DFT results

cyclo[CH(SiI₃)CHCHCHCH] on the Si/Ti-terminated C54 TiSi₂(131) surface (a < b < c setting) by rev-vdW-DF2 (remark: some starts fell apart, so it may be short-lived) → shortest I–Ti bond length between adsorbate and surface 2.83 Å, shortest C–Ti bond length between adsorbate and surface 2.32 Å, longest iodine-silicon bond length in the adsorbate 2.66 Å, Si-C bond length of the adsorbed species 1.97 Å, longest C–C bond in the adsorbed species 1.50 Å